Computed values

Calculations on an O atom (bonded to 2 In and 2 Ga at 1.82 to 2.22 Å) in amorphous In-Ga-O with In:Ga = 2:1 (defect-free, melt-quenched sample 2) with r²SCAN (remark: such values missed their lab check; a learned potential made the glass) yield a ¹⁷O quadrupolar coupling constant C_Q of -2.54 MHz and an electric field gradient asymmetry parameter of 0.19.
With HSE06 on r2SCAN geometries, we obtain for an O atom (bonded to 1 In and 2 Zn; to 1 In and 3 Zn without the defect; 3.22 Å from the defect) at an O vacancy holding one H (charge -1; as H on metal; the missing O was bonded to 1 Ga and 2 Zn; nearest metals In at 1.6 Å, In at 1.8 Å, Zn at 1.9 Å, Zn at 3.5 Å and In at 3.6 Å) in non-crystalline In–Ga–Zn oxide with [In]:[Ga]:[Zn] = 5:1:3 (remark: such values missed their lab check; a learned potential made the glass; it may ionize in a larger cell; metals trap two of the electrons, and in HSE06 such forms are almost never as stable as charge +1; the sign means little, as η is near 1) a ¹⁷O quadrupolar coupling constant C_Q of 4.57 MHz.
With HSE06 on r2SCAN geometries, we obtain for an O atom (bonded to 1 In, 1 Ga and 1 Zn; 2.85 Å from the defect) at an O vacancy holding two H (charge +2; as one H on metal and a hydroxyl; the missing O was bonded to 1 In, 1 Ga and 1 Zn; nearest metals In at 2.0 Å, Ga at 2.0 Å, Zn at 2.5 Å, Zn at 2.9 Å and Ga at 2.9 Å) in amorphous InGaZnO4 (cooled at 3 K/ps) (remark: such values missed their lab check; a learned potential made the glass) a ¹⁷O quadrupolar coupling constant C_Q of 5.57 MHz.
With r²SCAN, we obtain for an O atom (neighbours Ga at 1.88 Å (which has 5 O), Ga at 2.10 Å (5 O), In at 2.27 Å (6 O), In at 2.36 Å (4 O); 1.99 Å from the defect) at an O vacancy holding one H (charge -1; as H on metal; the missing O was bonded to 1 In, 1 Ga and 2 Zn; nearest metals Ga at 1.5 Å, Zn at 1.9 Å, Zn at 2.6 Å, In at 2.7 Å and Ga at 3.6 Å) in amorphous In-Ga-Zn oxide (In:Ga:Zn = 1:3:2) (remark: such values missed their lab check; a learned potential made the glass; it may ionize in a larger cell; metals trap two of the electrons, and in HSE06 such forms are almost never as stable as charge +1) a ¹⁷O quadrupolar coupling constant C_Q of -3.28 MHz and an electric field gradient asymmetry parameter of 0.48.
Calculations on an O atom (bonded to 1 In, 1 Ga and 2 Zn; 2.81 Å from the defect) at an O vacancy (charge +2; the missing O was bonded to 1 In and 3 Zn; nearest metals Zn at 2.2 Å, In at 2.4 Å, Zn at 2.8 Å, Ga at 3.0 Å and Zn at 3.0 Å) in non-crystalline In–Ga–Zn oxide with [In]:[Ga]:[Zn] = 1:3:6 with r²SCAN (remark: such values missed their lab check; a learned potential made the glass) yield a ¹⁷O quadrupolar coupling constant C_Q of -2.95 MHz and an electric field gradient asymmetry parameter of 0.88.
With HSE06 on r2SCAN geometries, we obtain for an O atom (bonded to 2 In and 1 Ga; 1.76 Å from the defect) at interstitial H (charge -1; as a hydroxyl; nearest metals In at 2.6 Å, In at 2.7 Å, In at 2.9 Å, In at 2.9 Å and Ga at 3.2 Å) in non-crystalline In–Ga–Zn oxide with [In]:[Ga]:[Zn] = 3:2:1 (remark: such values missed their lab check; a learned potential made the glass; it may ionize in a larger cell; metals trap two of the electrons, and in HSE06 such forms are almost never as stable as charge +1) a ¹⁷O quadrupolar coupling constant C_Q of 5.14 MHz.
Calculations on an O atom (bonded to 3 In; to 4 In without the defect; 3.29 Å from the defect) at an O vacancy holding two H (charge 0; as two H on metals; the missing O was bonded to 3 In and 1 Ga; nearest metals Ga at 1.8 Å, In at 2.3 Å, In at 2.7 Å, In at 2.7 Å and In at 3.4 Å) in amorphous In-Ga-Zn oxide (In:Ga:Zn = 3:1:1) with r²SCAN (remark: such values missed their lab check; a learned potential made the glass; the sign means little, as η is near 1) yield a ¹⁷O quadrupolar coupling constant C_Q of 4.79 MHz and an electric field gradient asymmetry parameter of 0.94.
With r²SCAN, we obtain for an O atom (neighbours Ga at 1.81 Å (which has 4 O), Zn at 1.90 Å (5 O), In at 2.23 Å (6 O); 3.4 Å from the defect) at an O vacancy (charge 0; the missing O was bonded to 2 In and 1 Ga; nearest metals In at 1.7 Å, In at 2.3 Å, Ga at 2.4 Å, Ga at 3.1 Å and Zn at 3.5 Å) in amorphous In-Ga-Zn oxide (In:Ga:Zn = 3:1:2) (remark: such values missed their lab check; a learned potential made the glass; it may ionize in a larger cell) a ¹⁷O quadrupolar coupling constant C_Q of 4.17 MHz and an electric field gradient asymmetry parameter of 0.34.
Calculations on an O atom (bonded to 4 Zn at 1.87 to 2.26 Å) in amorphous In-Zn oxide (In:Zn = 1:3) (defect-free, quenched sample 3) with HSE06 on r2SCAN geometries (remark: such values missed their lab check; a learned potential made the glass) yield a ¹⁷O quadrupolar coupling constant C_Q of 1.83 MHz.
With HSE06 on r2SCAN geometries, we obtain for an O atom (bonded to 3 In and 1 Ga; 3.84 Å from the defect) at interstitial H (charge -1; as a hydroxyl; nearest metals In at 2.6 Å, In at 2.6 Å, In at 2.6 Å, In at 2.7 Å and In at 3.4 Å) in amorphous In-Ga-Zn oxide (In:Ga:Zn = 10:1:1) (remark: such values missed their lab check; a learned potential made the glass; it may ionize in a larger cell; metals trap two of the electrons, and in HSE06 such forms are almost never as stable as charge +1) a ¹⁷O quadrupolar coupling constant C_Q of 2.46 MHz.
Calculations on an O atom (bonded to 3 In and 1 Ga; 2.54 Å from the defect) at an O vacancy holding one H (charge +1; as H on metal; the missing O was bonded to 1 In and 3 Ga; nearest metals Ga at 1.8 Å, In at 2.0 Å, Ga at 2.5 Å, Ga at 2.7 Å and Ga at 3.0 Å) in amorphous In-Ga-O with In:Ga = 1:1 with r²SCAN (remark: such values missed their lab check; a learned potential made the glass) yield a ¹⁷O quadrupolar coupling constant C_Q of -2.59 MHz and an electric field gradient asymmetry parameter of 0.24.
Calculations on an O atom (bonded to 1 In and 2 Ga; 3.25 Å from the defect) at an O vacancy (charge +2; the missing O was bonded to 1 In, 1 Ga and 2 Zn; nearest metals In at 2.3 Å, Zn at 2.4 Å, Zn at 2.5 Å, Ga at 3.1 Å and Zn at 3.2 Å) in non-crystalline In–Ga–Zn oxide with [In]:[Ga]:[Zn] = 4:1:1 with HSE06 on r2SCAN geometries (remark: such values missed their lab check; a learned potential made the glass; includes a lasting rearrangement of the glass) yield a ¹⁷O quadrupolar coupling constant C_Q of 5.27 MHz.
With r²SCAN, we obtain for an O atom (bonded to 2 In and 1 Ga; 3.70 Å from the defect) at interstitial H (charge +1; as a hydroxyl; nearest metals Ga at 2.4 Å, In at 2.7 Å, In at 2.8 Å, Ga at 2.9 Å and Zn at 3.0 Å) in amorphous In-Ga-Zn oxide (In:Ga:Zn = 2:1:1) (remark: such values missed their lab check; a learned potential made the glass) a ¹⁷O quadrupolar coupling constant C_Q of 5.14 MHz and an electric field gradient asymmetry parameter of 0.52.
With LAK on r2SCAN geometries, we obtain for an O atom (bonded to 1 In, 1 Ga and 1 Zn at 1.81 to 2.15 Å) in non-crystalline In–Ga–Zn oxide with [In]:[Ga]:[Zn] = 2:2:1 (defect-free, melt-quenched sample 3) (remark: such values missed their lab check; a learned potential made the glass) a ¹⁷O quadrupolar coupling constant C_Q of 5.66 MHz.
Calculations on an O atom (bonded to 2 In and 2 Zn; 2.94 Å from the defect) at an O vacancy holding one H (charge -1; as H on metal; the missing O was bonded to 3 In; nearest metals In at 1.9 Å, In at 2.2 Å, In at 2.4 Å, In at 2.5 Å and Ga at 3.6 Å) in non-crystalline In–Ga–Zn oxide with [In]:[Ga]:[Zn] = 5:1:6 with HSE06 on r2SCAN geometries (remark: such values missed their lab check; a learned potential made the glass; it may ionize in a larger cell; metals trap two of the electrons, and in HSE06 such forms are almost never as stable as charge +1; includes a lasting rearrangement of the glass) yield a ¹⁷O quadrupolar coupling constant C_Q of -1.48 MHz.
Calculations on an O atom (bonded to 4 Zn; 2.78 Å from the defect) at interstitial H (charge -1; as H on metal; nearest metals Zn at 1.7 Å, Zn at 1.7 Å, Zn at 2.8 Å, Ga at 2.8 Å and Zn at 3.1 Å) in amorphous Ga-Zn-O with Ga:Zn = 1:2 with HSE06 on r2SCAN geometries (remark: such values missed their lab check; a learned potential made the glass; usually not the lowest form at this charge) yield a ¹⁷O quadrupolar coupling constant C_Q of 2.98 MHz.
Calculations on an O atom (bonded to 2 In and 1 Ga; 3.33 Å from the defect) at an O vacancy (charge 0; the missing O was bonded to 2 In and 2 Ga; nearest metals Ga at 1.5 Å, Ga at 1.9 Å, In at 2.4 Å, In at 2.5 Å and Zn at 3.5 Å) in amorphous In-Ga-Zn oxide (In:Ga:Zn = 4:2:3) with LAK on r2SCAN geometries (remark: such values missed their lab check; a learned potential made the glass; it may ionize in a larger cell) yield a ¹⁷O quadrupolar coupling constant C_Q of 4.89 MHz.
Calculations on an O atom (bonded to 2 Ga and 1 Zn; 2.90 Å from the defect) at an O vacancy holding one H (charge +1; as H on metal; the missing O was bonded to 2 Ga and 1 Zn; nearest metals Ga at 1.7 Å, Zn at 1.8 Å, Ga at 3.0 Å, Zn at 3.5 Å and Zn at 3.5 Å) in amorphous Ga-Zn-O with Ga:Zn = 1:5 with LAK on r2SCAN geometries (remark: such values missed their lab check; a learned potential made the glass; includes a lasting rearrangement of the glass) yield a ¹⁷O quadrupolar coupling constant C_Q of 4.58 MHz.
With r²SCAN, we obtain for an O atom (bonded to 2 Ga and 1 Zn; 2.78 Å from the defect) at an O vacancy (charge +2; the missing O was bonded to 3 Ga; nearest metals Ga at 2.0 Å, Ga at 2.2 Å, Ga at 2.4 Å, Zn at 3.1 Å and Ga at 3.1 Å) in amorphous Ga-Zn oxide (Ga:Zn = 2:1) (remark: such values missed their lab check; a learned potential made the glass) a ¹⁷O quadrupolar coupling constant C_Q of 4.29 MHz and an electric field gradient asymmetry parameter of 0.58.
With HSE06 on r2SCAN geometries, we obtain for an O atom (bonded to 4 In; 2.92 Å from the defect) (the lower in coupling of 2 such) at an O vacancy holding two H (charge +2; as one H on metal and a hydroxyl; the missing O was bonded to 3 In; nearest metals In at 1.8 Å, In at 2.2 Å, In at 2.3 Å, In at 3.7 Å and In at 3.7 Å) in amorphous In-Ga-O with In:Ga = 3:1 (remark: such values missed their lab check; a learned potential made the glass) a ¹⁷O quadrupolar coupling constant C_Q of 3.59 MHz.
With HSE06 on r2SCAN geometries, we obtain for an O atom (bonded to 1 In and 3 Zn; 2.93 Å from the defect) at an O vacancy holding two H (charge 0; as two H on metals; the missing O was bonded to 2 In and 2 Zn; nearest metals In at 2.1 Å, Zn at 2.2 Å, Zn at 2.3 Å, In at 2.3 Å and Zn at 3.3 Å) in amorphous In-Zn-O with In:Zn = 2:1 (remark: such values missed their lab check; a learned potential made the glass) a ¹⁷O quadrupolar coupling constant C_Q of -1.65 MHz.
With HSE06 on r2SCAN geometries, we obtain for an O atom (neighbours Zn at 2.06 Å (which has 5 O), In at 2.15 Å (5 O), In at 2.24 Å (6 O), In at 2.40 Å (5 O); 3.84 Å from the defect) at an O vacancy (charge 0; the missing O was bonded to 4 In; nearest metals In at 1.8 Å, In at 2.0 Å, In at 2.8 Å, In at 2.8 Å and In at 3.7 Å) in amorphous In-Zn-O with In:Zn = 5:1 (remark: such values missed their lab check; a learned potential made the glass; the structure isn't a minimum in HSE06; it may ionize in a larger cell; includes a lasting rearrangement of the glass) a ¹⁷O quadrupolar coupling constant C_Q of 0.60 MHz and an electric field gradient asymmetry parameter of 0.85.
Calculations on an O atom (bonded to 4 In at 2.15 to 2.24 Å) (the higher in coupling of 2 such) in In2O3 in the amorphous state (defect-free, melt-quenched sample 3) with r2SCAN with semicore states (remark: such values missed their lab check; a learned potential made the glass) yield a ¹⁷O quadrupolar coupling constant C_Q of -2.12 MHz.
With LAK on r2SCAN geometries, we obtain for an O atom (bonded to 3 In and 1 Zn at 2.01 to 2.32 Å) in amorphous In-Zn-O with In:Zn = 1:1 (defect-free, melt-quenched sample 1) (remark: such values missed their lab check; a learned potential made the glass) a ¹⁷O quadrupolar coupling constant C_Q of 2.60 MHz.
With LAK on r2SCAN geometries, we obtain for an O atom (bonded to 2 In and 3 Zn at 1.99 to 2.60 Å) in amorphous In-Zn-O with In:Zn = 1:5 (defect-free, melt-quenched sample 1) (remark: such values missed their lab check; a learned potential made the glass; the sign means little, as η is near 1) a ¹⁷O quadrupolar coupling constant C_Q of -2.75 MHz.
With r²SCAN, we obtain for an O atom (bonded to 4 Ga; 3.54 Å from the defect) at interstitial H (charge +1; as a hydroxyl; nearest metals Ga at 2.4 Å, Ga at 2.6 Å, Ga at 2.6 Å, Ga at 3.1 Å and Ga at 3.4 Å) in Ga2O3 in the amorphous state (remark: such values missed their lab check; a learned potential made the glass; includes a lasting rearrangement of the glass) a ¹⁷O quadrupolar coupling constant C_Q of -1.71 MHz and an electric field gradient asymmetry parameter of 0.59.
Calculations on an O atom (bonded to 2 In and 1 Zn; 1.88 Å from the defect) at interstitial H (charge +1; as a hydroxyl; nearest metals In at 2.3 Å, Zn at 2.5 Å, In at 2.6 Å, Zn at 3.0 Å and In at 3.1 Å) in non-crystalline In–Ga–Zn oxide with [In]:[Ga]:[Zn] = 2:1:3 with LAK on r2SCAN geometries (remark: such values missed their lab check; a learned potential made the glass) yield a ¹⁷O quadrupolar coupling constant C_Q of 3.76 MHz.
Calculations on an O atom (bonded to 2 In and 1 Ga; 3.25 Å from the defect) at an O vacancy holding one H (charge +1; as H on metal; the missing O was bonded to 2 In, 1 Ga and 1 Zn; nearest metals Zn at 1.9 Å, In at 2.2 Å, Ga at 2.4 Å, In at 2.6 Å and Zn at 3.1 Å) in non-crystalline In–Ga–Zn oxide with [In]:[Ga]:[Zn] = 2:1:2 with HSE06 on r2SCAN geometries (remark: such values missed their lab check; a learned potential made the glass) yield a ¹⁷O quadrupolar coupling constant C_Q of 5.51 MHz.
Calculations on an O atom (bonded to 1 In, 1 Ga and 1 Zn; to 1 In, 2 Ga and 1 Zn without the defect; 3.50 Å from the defect) at interstitial H (charge -1; as a hydroxyl; nearest metals Ga at 2.5 Å, Ga at 2.6 Å, Ga at 2.6 Å, In at 2.9 Å and In at 2.9 Å) in amorphous In-Ga-Zn oxide (In:Ga:Zn = 2:3:1) with r²SCAN (remark: such values missed their lab check; a learned potential made the glass; it may ionize in a larger cell; metals trap two of the electrons, and in HSE06 such forms are almost never as stable as charge +1) yield a ¹⁷O quadrupolar coupling constant C_Q of 2.72 MHz and an electric field gradient asymmetry parameter of 0.51.
Calculations on an O atom (bonded to 1 In and 2 Ga; 3.84 Å from the defect) at interstitial H (charge -1; as a hydroxyl; nearest metals Ga at 2.4 Å, In at 2.5 Å, Ga at 3.0 Å, In at 3.3 Å and Ga at 3.3 Å) in non-crystalline In–Ga–Zn oxide with [In]:[Ga]:[Zn] = 1:2:1 with LAK on r2SCAN geometries (remark: such values missed their lab check; a learned potential made the glass; metals trap two of the electrons, and in HSE06 such forms are almost never as stable as charge +1; includes a lasting rearrangement of the glass) yield a ¹⁷O quadrupolar coupling constant C_Q of 4.39 MHz.